{"compound": "SrBeF4 (strontium fluoroberyllate)", "space_group": "P2_1/c", "method": "r2SCAN meta-GGA", "number of electrons in occupied 2p states per F atom": 5.7, "F 2p-band center vs. VBM (occupied states) [eV]": -1.39}
{"compound": "Pd3PtAg3", "space_group": "R-3", "method": "r2SCAN meta-GGA", "number of electrons in occupied 4d states per Pd atom": 9.4, "occupied Pd 4d band centre relative to E_F [eV]": -2.16, "number of electrons in occupied 5d states per Pt atom": 9.2, "occupied Pt 5d band centre relative to E_F [eV]": -2.36, "number of electrons in occupied 4d states per Ag atom": 9.8, "occupied Ag 4d band centre relative to E_F [eV]": -4.29}
{"compound": "TlHgVO5", "space_group": "C2/c", "method": "r2SCAN meta-GGA", "number of electrons in occupied 6s states per Tl atom": 0.7, "Tl 6s-band center vs. VBM (occupied states) [eV]": -5.56, "number of electrons in occupied 6p states per Tl atom": 0.7, "Tl 6p-band center vs. VBM (occupied states) [eV]": -3.45, "number of electrons in occupied 5d states per Hg atom": 9.8, "Hg 5d-band center vs. VBM (occupied states) [eV]": -5.12}
{"compound": "Ba3AgNb2O9", "space_group": "C2/m", "method": "r2SCAN meta-GGA", "number of electrons in occupied 2p states per O atom": 5.1, "O 2p-band center vs. VBM (occupied states) [eV]": -2.64}
{"compound": "C22H26CdCl2N6O12", "space_group": "P-1", "method": "r²SCAN+rVV10", "number of electrons in occupied 2p states per N atom": 3.7, "N 2p-band center vs. VBM (occupied states) [eV]": -3.98, "number of electrons in occupied 1s states per H atom": 0.6, "H 1s-band center vs. VBM (occupied states) [eV]": -6.07, "number of electrons in occupied 4d states per Cd atom": 10, "Cd 4d-band center vs. VBM (occupied states) [eV]": -6.16}
{"compound": "C18H10F8N2O2", "space_group": "C2/c", "method": "r²SCAN+rVV10", "number of electrons in occupied 2p states per C atom": 2.5, "C 2p-band center vs. VBM (occupied states) [eV]": -5.50, "number of electrons in occupied 1s states per H atom": 0.7, "H 1s-band center vs. VBM (occupied states) [eV]": -5.37, "number of electrons in occupied 2p states per O atom": 4.7, "O 2p-band center vs. VBM (occupied states) [eV]": -2.69}
{"compound": "Rb6PuI8", "space_group": "R-3", "method": "r²SCAN+U", "number of electrons in occupied 4p states per Rb atom": 6.0, "Rb 4p-band center vs. VBM (occupied states) [eV]": -12.96, "number of electrons in occupied 6d states per Pu atom": 1.5, "number of electrons in occupied 5f states per Pu atom": 6.0, "Pu 5f-band center vs. VBM (occupied states) [eV]": -0.33, "number of electrons in occupied 5p states per I atom": 5.6}
{"compound": "GdHBrF", "space_group": "R-3m", "method": "r²SCAN+rVV10", "number of electrons in occupied 5d states per Gd atom": 1.4, "Gd 5d-band center vs. VBM (occupied states) [eV]": -2.51, "number of electrons in occupied 4f states per Gd atom": 7.1, "Gd 4f-band center vs. VBM (occupied states) [eV]": -3.48, "number of electrons in occupied 1s states per H atom": 1.2, "H 1s-band center vs. VBM (occupied states) [eV]": -1.57}
{"compound": "PtGeO4", "space_group": "C2/m", "method": "r²SCAN+rVV10", "number of electrons in occupied 2p states per O atom": 4.8, "O 2p-band center vs. VBM (occupied states) [eV]": -3.71}
{"compound": "BaTiSiO5", "space_group": "C2/c", "method": "r2SCAN meta-GGA", "number of electrons in occupied 5p states per Ba atom": 5.9, "Ba 5p-band center vs. VBM (occupied states) [eV]": -9.77, "number of electrons in occupied 3d states per Ti atom": 1.9, "Ti 3d-band center vs. VBM (occupied states) [eV]": -3.01, "number of electrons in occupied 3p states per Si atom": 0.9, "Si 3p-band center vs. VBM (occupied states) [eV]": -3.92}
{"compound": "Gd2WO6", "space_group": "P2/c", "method": "r2SCAN meta-GGA", "number of electrons in occupied 5d states per Gd atom": 1.1, "Gd 5d-band center vs. VBM (occupied states) [eV]": -2.80, "number of electrons in occupied 4f states per Gd atom": 7.1, "Gd 4f-band center vs. VBM (occupied states) [eV]": -2.07, "number of electrons in occupied 5d states per W atom": 3.0, "W 5d-band center vs. VBM (occupied states) [eV]": -4.28}
{"compound": "ScIrSb", "space_group": "F-43m", "method": "r2SCAN meta-GGA", "number of electrons in occupied 3d states per Sc atom": 1.8, "occupied Sc 3d band centre relative to E_F [eV]": -2.02, "number of electrons in occupied 5d states per Ir atom": 8.2, "occupied Ir 5d band centre relative to E_F [eV]": -2.48, "number of electrons in occupied 5s states per Sb atom": 1.6, "occupied Sb 5s band centre relative to E_F [eV]": -9.90}
{"compound": "RbYGeS4", "space_group": "P21/m", "method": "r²SCAN+rVV10", "number of electrons in occupied 3p states per S atom": 4.7, "S 3p-band center vs. VBM (occupied states) [eV]": -2.01}
{"compound": "PmSmO2Cl2", "space_group": "P4mm", "method": "r2SCAN meta-GGA", "number of electrons in occupied 3p states per Cl atom": 5.5, "Cl 3p-band center vs. VBM (occupied states) [eV]": -1.98}
{"compound": "Ag2Ta3TeS6", "space_group": "Amm2", "method": "r2SCAN meta-GGA", "number of electrons in occupied 4d states per Ag atom": 9.9, "occupied Ag 4d band centre relative to E_F [eV]": -3.89, "number of electrons in occupied 5d states per Ta atom": 4.0, "number of electrons in occupied 5s states per Te atom": 1.9, "occupied Te 5s band centre relative to E_F [eV]": -10.99, "number of electrons in occupied 5p states per Te atom": 4.2}
{"compound": "La6Ir3Au2", "space_group": "C2/m", "method": "r2SCAN meta-GGA", "number of electrons in occupied 5d states per Au atom": 9.6, "occupied Au 5d band centre relative to E_F [eV]": -5.05}
{"compound": "Y3CuAu2", "space_group": "P-3m1", "method": "r2SCAN meta-GGA", "number of electrons in occupied 4d states per Y atom": 2.2, "occupied Y 4d band centre relative to E_F [eV]": -2.39, "number of electrons in occupied 3d states per Cu atom": 9.7, "occupied Cu 3d band centre relative to E_F [eV]": -2.97, "number of electrons in occupied 5d states per Au atom": 9.6, "occupied Au 5d band centre relative to E_F [eV]": -5.14}
{"compound": "Pt15AlSn4", "space_group": "P4/mmm", "method": "r2SCAN meta-GGA", "number of electrons in occupied 5d states per Pt atom": 9.0, "occupied Pt 5d band centre relative to E_F [eV]": -3.50, "number of electrons in occupied 3p states per Al atom": 2.0, "occupied Al 3p band centre relative to E_F [eV]": -5.13, "number of electrons in occupied 5s states per Sn atom": 1.4, "occupied Sn 5s band centre relative to E_F [eV]": -8.21}
{"compound": "C15H18FeLiN", "space_group": "P-1", "method": "r²SCAN+rVV10", "number of electrons in occupied 3d states per Fe atom": 6.7, "Fe 3d-band center vs. VBM (occupied states) [eV]": -0.73, "number of electrons in occupied 2p states per C atom": 2.9, "C 2p-band center vs. VBM (occupied states) [eV]": -5.52, "number of electrons in occupied 2p states per N atom": 3.3, "N 2p-band center vs. VBM (occupied states) [eV]": -4.95}
{"compound": "SrCaAuBi", "space_group": "F-43m", "method": "r²SCAN+rVV10", "number of electrons in occupied 5d states per Au atom": 9.9, "Au 5d-band center vs. VBM (occupied states) [eV]": -4.18, "number of electrons in occupied 6s states per Bi atom": 1.8, "Bi 6s-band center vs. VBM (occupied states) [eV]": -10.73, "number of electrons in occupied 6p states per Bi atom": 4.7, "Bi 6p-band center vs. VBM (occupied states) [eV]": -2.06}
{"compound": "NdRhSi2", "space_group": "Cmcm", "method": "r2SCAN meta-GGA", "number of electrons in occupied 5d states per Nd atom": 2.3, "occupied Nd 5d band centre relative to E_F [eV]": -2.49, "number of electrons in occupied 4d states per Rh atom": 8.4, "occupied Rh 4d band centre relative to E_F [eV]": -3.15, "number of electrons in occupied 3p states per Si atom": 2.7, "occupied Si 3p band centre relative to E_F [eV]": -3.32}
{"compound": "FeTi3Te6", "space_group": "R-3", "method": "r2SCAN meta-GGA", "number of electrons in occupied 5p states per Te atom": 4.5, "occupied Te 5p band centre relative to E_F [eV]": -3.31}
{"compound": "LaMgPd", "space_group": "Pmma", "method": "r2SCAN meta-GGA", "number of electrons in occupied 5d states per La atom": 2.4, "occupied La 5d band centre relative to E_F [eV]": -1.89, "number of electrons in occupied 4f states per La atom": 0.2, "occupied La 4f band centre relative to E_F [eV]": -1.81, "number of electrons in occupied 4d states per Pd atom": 9.4, "occupied Pd 4d band centre relative to E_F [eV]": -3.35}
{"compound": "RbNaMnI4", "space_group": "P2_1/m", "method": "r²SCAN+U+rVV10", "number of electrons in occupied 4p states per Rb atom": 6.0, "Rb 4p-band center vs. VBM (occupied states) [eV]": -10.26, "number of electrons in occupied 3d states per Mn atom": 5.3, "Mn 3d-band center vs. VBM (occupied states) [eV]": -3.60, "number of electrons in occupied 5p states per I atom": 5.6, "I 5p-band center vs. VBM (occupied states) [eV]": -1.43}
{"compound": "Mn2RhAuN", "space_group": "P4/mmm", "method": "r2SCAN meta-GGA", "number of electrons in occupied 2p states per N atom": 4.3, "occupied N 2p band centre relative to E_F [eV]": -5.83}
{"compound": "CsFe(SO4)2", "space_group": "P-3", "method": "r²SCAN+U", "number of electrons in occupied 2p states per O atom": 4.9, "O 2p-band center vs. VBM (occupied states) [eV]": -2.80}
{"compound": "C26H22Cu3N8O10", "space_group": "P-1", "method": "r²SCAN+rVV10", "number of electrons in occupied 2p states per N atom": 3.3, "N 2p-band center vs. VBM (occupied states) [eV]": -5.80, "number of electrons in occupied 1s states per H atom": 0.6, "H 1s-band center vs. VBM (occupied states) [eV]": -7.11}
{"compound": "Gd3RhAl3Ge2", "space_group": "P-62m", "method": "r2SCAN meta-GGA", "number of electrons in occupied 3p states per Al atom": 2.1, "occupied Al 3p band centre relative to E_F [eV]": -3.39, "number of electrons in occupied 4s states per Ge atom": 1.3, "occupied Ge 4s band centre relative to E_F [eV]": -9.07, "number of electrons in occupied 4p states per Ge atom": 3.0, "occupied Ge 4p band centre relative to E_F [eV]": -2.90}
{"compound": "La6ZnIn", "space_group": "I4/mmm", "method": "r2SCAN meta-GGA", "number of electrons in occupied 5d states per La atom": 2.3, "occupied La 5d band centre relative to E_F [eV]": -1.07, "number of electrons in occupied 4f states per La atom": 0.1, "occupied La 4f band centre relative to E_F [eV]": -0.74, "number of electrons in occupied 3d states per Zn atom": 10, "occupied Zn 3d band centre relative to E_F [eV]": -7.14}
{"compound": "Eu3Sc2O7", "space_group": "Cmc2_1", "method": "r2SCAN meta-GGA", "number of electrons in occupied 5d states per Eu atom": 1.1, "occupied Eu 5d band centre relative to E_F [eV]": -3.74, "number of electrons in occupied 4f states per Eu atom": 6.4, "occupied Eu 4f band centre relative to E_F [eV]": -0.93, "number of electrons in occupied 3d states per Sc atom": 1.2, "occupied Sc 3d band centre relative to E_F [eV]": -3.88}
{"compound": "SbSCl9", "space_group": "R-3m", "method": "r²SCAN+rVV10", "number of electrons in occupied 5s states per Sb atom": 1.3, "Sb 5s-band center vs. VBM (occupied states) [eV]": -10.30, "number of electrons in occupied 5p states per Sb atom": 2.2, "number of electrons in occupied 3p states per S atom": 3.2, "number of electrons in occupied 3p states per Cl atom": 5.3, "Cl 3p-band center vs. VBM (occupied states) [eV]": -2.09}
{"compound": "C10H13NO", "space_group": "P2_1", "method": "r²SCAN+rVV10", "number of electrons in occupied 2p states per C atom": 2.9, "C 2p-band center vs. VBM (occupied states) [eV]": -4.07, "number of electrons in occupied 1s states per H atom": 0.7, "H 1s-band center vs. VBM (occupied states) [eV]": -4.94, "number of electrons in occupied 2p states per O atom": 4.7, "O 2p-band center vs. VBM (occupied states) [eV]": -2.24}